According to LC-ωPBE-D3(BJ)/SMD//B3LYP-D4 with no outer waters and a literature proton hydration energy, the aqueous equilibrium [WO3(H3SiO4)]⁻ ⇌ [WO3(H2SiO4)]²⁻ + H⁺ (ligand, in any protonation state: silicate) (remark: the same calculation in ωB97M-V/SMD missed its lab check; the method's mean absolute error on like measurements is 4.1 log units) has an acid dissociation exponent at 25 °C of 15.6.
At the ωB97M-V/SMD//B3LYP-D4 with 12 explicit outer waters level, the aqueous equilibrium [Zn(C4H5O6)(H2O)4]⁺ + H2O ⇌ [Zn(C4H4O6)(H2O)5] + H⁺ (ligand, in any protonation state: L-tartrate) (remark: this method missed its lab check; the method's mean absolute error on like measurements is 1.6 log units) shows an acid dissociation exponent at 25 °C of 2.0 and a ΔG°_rxn(25 °C) of 11.2 kJ mol⁻¹.
According to ωB97M-V/SMD//B3LYP-D4 with 12 explicit outer waters plus a DLPNO-CCSD(T) correction found without them, the ionization of [Pt(OH)<sub>4</sub>(H<sub>2</sub>O)<sub>2</sub>] in water to its conjugate base [Pt(OH)<sub>5</sub>(H<sub>2</sub>O)]⁻ and H⁺ (remark: the same calculation in ωB97M-V/SMD missed its lab check; the method's mean absolute error on like measurements is 1.9 log units) has an acid dissociation exponent at 25 °C of 5.5.
At the LC-ωPBE-D3(BJ)/SMD//B3LYP-D4 with no outer waters and a literature proton hydration energy level, the aqueous equilibrium [Si(C2O4)(OH)3]⁻ + H2O ⇌ [Si(C2O4)(OH)4]²⁻ + H⁺ (ligand, in any protonation state: oxalate) (remark: the same calculation in ωB97M-V/SMD missed its lab check; the method's mean absolute error on like measurements is 4.1 log units) shows an acid dissociation exponent at 25 °C of 15.5.
At the LC-ωPBE-D3(BJ)/SMD//B3LYP-D4 with no outer waters and a literature proton hydration energy level, the aqueous equilibrium [AuCl3(H2O)] ⇌ [AuCl3(OH)]⁻ + H⁺ (remark: the same calculation in ωB97M-V/SMD missed its lab check; the method's mean absolute error on like measurements is 4.1 log units) shows an acid dissociation exponent at 25 °C of -1.7.
At the ωB97M-V/SMD//B3LYP-D4 with 12 explicit outer waters plus a DLPNO-CCSD(T) correction found without them level, the aqueous equilibrium [Zn(C6H5O2)(H2O)4]⁺ ⇌ [Zn(C6H4O2)(H2O)4] + H⁺ (ligand, in any protonation state: catecholate) (remark: the same calculation in ωB97M-V/SMD missed its lab check; the method's mean absolute error on like measurements is 1.9 log units) shows an acid dissociation exponent at 25 °C of 7.7.
According to r2SCAN-D4/SMD//B3LYP-D4 with no outer waters and a literature proton hydration energy, the aqueous equilibrium [VO(O2)(OH)2]⁻ ⇌ [VO2(O2)(OH)]²⁻ + H⁺ (ligand, in any protonation state: peroxide) (remark: the same calculation in ωB97M-V/SMD missed its lab check; the method's mean absolute error on like measurements is 4.0 log units) has an acid dissociation exponent at 25 °C of 11.9.
At the ωB97M-V/SMD//B3LYP-D4 with no outer waters and a literature proton hydration energy level, the dissociation of [Ni(OH)<sub>2</sub>(H<sub>2</sub>O)<sub>4</sub>]⁺ into [Ni(OH)<sub>3</sub>(H<sub>2</sub>O)<sub>3</sub>] and H⁺ in aqueous solution (remark: this method missed its lab check; the method's mean absolute error on like measurements is 4.1 log units) shows an acid dissociation exponent at 25 °C of 3.7 and a ΔG°_rxn(25 °C) of 21.3 kJ mol⁻¹.
According to r2SCAN-D4/SMD//B3LYP-D4 with 12 explicit outer waters, the aqueous acid–base equilibrium [ReO<sub>2</sub>(O<sub>2</sub>)(OH)(H<sub>2</sub>O)] ⇌ [ReO<sub>3</sub>(O<sub>2</sub>)]⁻ + H⁺ + H<sub>2</sub>O (ligand, in any protonation state: peroxide) (remark: the same calculation in ωB97M-V/SMD missed its lab check; the method's mean absolute error on like measurements is 2.6 log units; a species may have a lower form; a species often fell apart among outer waters) has an acid dissociation exponent at 25 °C of -2.1.
At the LC-ωPBE-D3(BJ)/SMD//B3LYP-D4 with no outer waters and a literature proton hydration energy level, the formation of [Ge(C<sub>4</sub>H<sub>4</sub>O<sub>6</sub>)(OH)<sub>3</sub>(H<sub>2</sub>O)]⁻ from [Ge(C<sub>4</sub>H<sub>4</sub>O<sub>6</sub>)(OH)<sub>2</sub>(H<sub>2</sub>O)] and H<sub>2</sub>O in aqueous solution with release of H⁺ (ligand, in any protonation state: L-tartrate) (remark: the same calculation in ωB97M-V/SMD missed its lab check; the method's mean absolute error on like measurements is 4.1 log units) shows an acid dissociation exponent at 25 °C of 4.4.
According to r2SCAN-D4/SMD//B3LYP-D4 with no outer waters and a literature proton hydration energy, the dissociation of [PbCl(H<sub>2</sub>O)<sub>3</sub>]⁺ into [PbCl(OH)(H<sub>2</sub>O)<sub>2</sub>] and H⁺ in aqueous solution (remark: the same calculation in ωB97M-V/SMD missed its lab check; the method's mean absolute error on like measurements is 4.0 log units) has an acid dissociation exponent at 25 °C of 7.8.
According to LC-ωPBE-D3(BJ)/SMD//B3LYP-D4 with no outer waters and a literature proton hydration energy, the aqueous equilibrium [MoO(OH)2(H2O)3]⁺ ⇌ [MoO(OH)3(H2O)] + H2O + H⁺ (remark: the same calculation in ωB97M-V/SMD missed its lab check; the method's mean absolute error on like measurements is 4.1 log units) has an acid dissociation exponent at 25 °C of -1.4.
At the LC-ωPBE-D3(BJ)/SMD//B3LYP-D4 with no outer waters and a literature proton hydration energy level, the aqueous equilibrium [NbOCl(OH)2(H2O)2] ⇌ [NbOCl(OH)3(H2O)]⁻ + H⁺ (remark: the same calculation in ωB97M-V/SMD missed its lab check; the method's mean absolute error on like measurements is 4.1 log units) shows an acid dissociation exponent at 25 °C of 5.6.
At the ωB97M-V/SMD//B3LYP-D4 with 12 explicit outer waters level, the ionization of [PtCl(OH)<sub>3</sub>(H<sub>2</sub>O)<sub>2</sub>] in water to its conjugate base [PtCl(OH)<sub>4</sub>(H<sub>2</sub>O)]⁻ and H⁺ (remark: this method missed its lab check; the method's mean absolute error on like measurements is 1.6 log units) shows an acid dissociation exponent at 25 °C of 6.1 and a ΔG°_rxn(25 °C) of 35.1 kJ mol⁻¹.
According to ωB97M-V/C-PCM//B3LYP-D4 with no outer waters and a literature proton hydration energy, the aqueous equilibrium C8H5O4⁻ ⇌ C8H4O4²⁻ + H⁺ (ligand, in any protonation state: phthalate) (remark: the same calculation in ωB97M-V/SMD missed its lab check) has an acid dissociation exponent at 25 °C of 8.7.
At the PBE0-D3(BJ)/SMD//B3LYP-D4 with 12 explicit outer waters level, the aqueous acid–base equilibrium [RuO<sub>3</sub>(OH)(H<sub>2</sub>O)] ⇌ [RuO<sub>4</sub>]⁻ + H⁺ + H<sub>2</sub>O (remark: the same calculation in ωB97M-V/SMD missed its lab check; the method's mean absolute error on like measurements is 2.2 log units; spin-contaminated) shows an acid dissociation exponent at 25 °C of -2.4.
At the ωB97M-V/SMD//B3LYP-D4 with 12 explicit outer waters plus a DLPNO-CCSD(T) correction found without them level, the aqueous equilibrium [Rh(OH)(H2O)5]²⁺ ⇌ [Rh(OH)2(H2O)4]⁺ + H⁺ (remark: the same calculation in ωB97M-V/SMD missed its lab check; the method's mean absolute error on like measurements is 1.9 log units) shows an acid dissociation exponent at 25 °C of 4.2.
At the r2SCAN-D4/SMD//B3LYP-D4 with no outer waters and a literature proton hydration energy level, the dissociation of C<sub>3</sub>H<sub>6</sub>NO<sub>2</sub>S⁻ into H⁺ and C<sub>3</sub>H<sub>5</sub>NO<sub>2</sub>S²⁻ in water (ligand, in any protonation state: L-cysteinate) (remark: the same calculation in ωB97M-V/SMD missed its lab check; the method's mean absolute error on like measurements is 3.4 log units) shows an acid dissociation exponent at 25 °C of 19.7.
According to PBE0-D3(BJ)/SMD//B3LYP-D4 with no outer waters and a literature proton hydration energy, the ionization of [Pd(OH)<sub>2</sub>(H<sub>2</sub>O)<sub>2</sub>] in water to its conjugate base [Pd(OH)<sub>3</sub>(H<sub>2</sub>O)]⁻ and H⁺ (remark: the same calculation in ωB97M-V/SMD missed its lab check; the method's mean absolute error on like measurements is 4.1 log units) has an acid dissociation exponent at 25 °C of 11.5.
According to ωB97M-V/C-PCM//B3LYP-D4 with no outer waters and a literature proton hydration energy, the aqueous equilibrium [NbOF4(H2O)]⁻ ⇌ [NbOF4(OH)]²⁻ + H⁺ (remark: the same calculation in ωB97M-V/SMD missed its lab check) has an acid dissociation exponent at 25 °C of 9.9.
At the LC-ωPBE-D3(BJ)/SMD//B3LYP-D4 with no outer waters and a literature proton hydration energy level, the aqueous equilibrium [Cu(C2H3N3)(H2O)2]⁺ ⇌ [Cu(C2H3N3)(OH)] + H2O + H⁺ (ligand, in any protonation state: 1,2,4-triazole) (remark: the same calculation in ωB97M-V/SMD missed its lab check; the method's mean absolute error on like measurements is 4.1 log units) shows an acid dissociation exponent at 25 °C of 7.6.
At the DLPNO-CCSD(T)/CBS//B3LYP-D4 plus ωB97M-V/SMD solvation with no outer waters and a literature proton hydration energy level, the acid dissociation equilibrium [Y(NH<sub>3</sub>)(H<sub>2</sub>O)<sub>7</sub>]³⁺ ⇌ [Y(NH<sub>3</sub>)(OH)(H<sub>2</sub>O)<sub>6</sub>]²⁺ + H⁺ in water (remark: the same calculation in ωB97M-V/SMD missed its lab check; the method's mean absolute error on like measurements is 4.4 log units) shows an acid dissociation exponent at 25 °C of 8.9.
At the ωB97M-V/SMD//B3LYP-D4 with no outer waters and a literature proton hydration energy level, the aqueous acid–base equilibrium [TiF(OH)<sub>3</sub>(H<sub>2</sub>O)<sub>2</sub>] ⇌ [TiF(OH)<sub>4</sub>]⁻ + H⁺ + H<sub>2</sub>O (remark: this method missed its lab check; the method's mean absolute error on like measurements is 4.1 log units) shows an acid dissociation exponent at 25 °C of 4.9 and a ΔG°_rxn(25 °C) of 28.2 kJ mol⁻¹.
At the PBE0-D3(BJ)/SMD//B3LYP-D4 with no outer waters and a literature proton hydration energy level, [SbCl<sub>3</sub>(OH)]⁻ + H<sub>2</sub>O = [SbCl<sub>3</sub>(OH)<sub>2</sub>]²⁻ + H⁺ (aqueous) (remark: the same calculation in ωB97M-V/SMD missed its lab check; the method's mean absolute error on like measurements is 4.1 log units) shows an acid dissociation exponent at 25 °C of 11.0.
At the DLPNO-CCSD(T)/CBS//B3LYP-D4 plus ωB97M-V/SMD solvation with no outer waters and a literature proton hydration energy level, the aqueous equilibrium [OsO4] + H2O ⇌ [OsO4(OH)]⁻ + H⁺ (remark: the same calculation in ωB97M-V/SMD missed its lab check; the method's mean absolute error on like measurements is 4.4 log units) shows an acid dissociation exponent at 25 °C of 19.4.
At the LC-ωPBE-D3(BJ)/SMD//B3LYP-D4 with no outer waters and a literature proton hydration energy level, the solution-phase equilibrium [CeCl2(H2O)7]⁺ ⇄ [CeCl2(OH)(H2O)5] + H⁺ + H2O (solvent: water) (remark: the same calculation in ωB97M-V/SMD missed its lab check; the method's mean absolute error on like measurements is 4.1 log units) shows an acid dissociation exponent at 25 °C of 9.8.
At the LC-ωPBE-D3(BJ)/SMD//B3LYP-D4 with no outer waters and a literature proton hydration energy level, the dissociation of [As(OH)<sub>2</sub>(H<sub>2</sub>O)]⁺ into [As(OH)<sub>3</sub>] and H⁺ in aqueous solution (remark: the same calculation in ωB97M-V/SMD missed its lab check; the method's mean absolute error on like measurements is 4.1 log units) shows an acid dissociation exponent at 25 °C of -8.5.
At the PBE0-D3(BJ)/SMD//B3LYP-D4 with 12 explicit outer waters level, the ionization of [MoO<sub>2</sub>(C<sub>2</sub>H<sub>4</sub>NO<sub>2</sub>)(OH)(H<sub>2</sub>O)] in water to its conjugate base [MoO<sub>3</sub>(C<sub>2</sub>H<sub>4</sub>NO<sub>2</sub>)(H<sub>2</sub>O)]⁻ and H⁺ (ligand, in any protonation state: glycinate) (remark: the same calculation in ωB97M-V/SMD missed its lab check; the method's mean absolute error on like measurements is 2.2 log units) shows an acid dissociation exponent at 25 °C of -1.3.
At the ωB97M-V/C-PCM//B3LYP-D4 with no outer waters and a literature proton hydration energy level, the reaction [Al(C<sub>4</sub>H<sub>4</sub>O<sub>6</sub>)(H<sub>2</sub>O)<sub>4</sub>]⁺ ⇌ [Al(C<sub>4</sub>H<sub>3</sub>O<sub>6</sub>)(H<sub>2</sub>O)<sub>3</sub>] + H<sub>2</sub>O + H⁺ in aqueous solution (ligand, in any protonation state: L-tartrate) (remark: the same calculation in ωB97M-V/SMD missed its lab check) shows an acid dissociation exponent at 25 °C of -2.2.
At the r2SCAN-D4/SMD//B3LYP-D4 with 12 explicit outer waters level, the aqueous equilibrium [InF2(H2O)4]⁺ ⇌ [InF2(OH)(H2O)3] + H⁺ (remark: the same calculation in ωB97M-V/SMD missed its lab check; the method's mean absolute error on like measurements is 2.6 log units) shows an acid dissociation exponent at 25 °C of 5.5.
According to ωB97M-V/SMD//B3LYP-D4 with no outer waters and a literature proton hydration energy, the aqueous equilibrium [Ru(C3H4N2)(H2O)5]²⁺ ⇌ [Ru(C3H4N2)(OH)(H2O)4]⁺ + H⁺ (ligand, in any protonation state: pyrazole) (remark: this method missed its lab check; the method's mean absolute error on like measurements is 4.1 log units) has an acid dissociation exponent at 25 °C of 8.4 and a ΔG°_rxn(25 °C) of 48.2 kJ mol⁻¹.
According to PBE0-D3(BJ)/SMD//B3LYP-D4 with 12 explicit outer waters, the reaction C<sub>3</sub>H<sub>8</sub>NO<sub>3</sub>⁺(aq) ⇌ C<sub>3</sub>H<sub>7</sub>NO<sub>3</sub>(aq) + H⁺(aq) (ligand, in any protonation state: L-serinate) (remark: the method's mean absolute error on like measurements is 1.6 log units) has an acid dissociation exponent at 25 °C of 1.8.